Computed values

| Crystal | System | Method | Remark | Result |
|---|---|---|---|---|
| N vacancy with added Cl near the interface of SiO2 on the polar faces of GaN | 1.3 Å into the GaN from interface 1, the Ga face, (0001), of GaN against SiO2 | r²SCAN | one site in one model; the defect moves or rebonds away from this site; includes a wider rearrangement of the stack; a lower state of another sort isn't counted; its rebonding leaves an atom further out short of a bond; not checked against measurements | passivation reaction energy (negative if exothermic) exchanging atoms with Cl2 molecules (Fermi level at mid-gap of GaN) -1.11 eV; passivation reaction energy (negative if exothermic) from HCl, releasing 1/2 H2 (Fermi level at mid-gap of GaN) -0.14 eV |
| an N vacancy with added Cl near the interface of pseudomorphic Al0.25Ga0.75N on GaN(0001) | 1.6 Å into the GaN from interface 1, the Ga face, (0001), of GaN against Al0.25Ga0.75N | HISS | one site in one model; not checked against measurements | passivation reaction energy (negative if exothermic) exchanging atoms with Cl2 molecules (Fermi level at mid-gap of GaN) -1.77 eV; passivation reaction energy (negative if exothermic) from HCl, releasing 1/2 H2 (Fermi level at mid-gap of GaN) -0.75 eV |
| SiO2 on biaxially strained Si0.75Ge0.25(110) (in-plane lattice constant of Si) | Si dangling bond (backed by three Si, a centre of the Pb family) with added Cl near the interface, 1.0 Å into the Si0.75Ge0.25 from interface 1 | r²SCAN | one site in one model; the site was built around H, so may be tight; a lower structure may be missing; not checked against measurements | passivation reaction energy (negative if exothermic) exchanging atoms with Cl2 molecules (Fermi level at mid-gap of Si0.75Ge0.25) -2.58 eV; passivation reaction energy (negative if exothermic) from HCl, releasing 1/2 H2 (Fermi level at mid-gap of Si0.75Ge0.25) -1.61 eV |